Calculations on Nb₅Ni (Cmmm, no. 65) (pressurized to 10 GPa) with PBEsol yield a lowest zone-centre optic mode frequency (negative when imaginary) of 114.2 cm-1.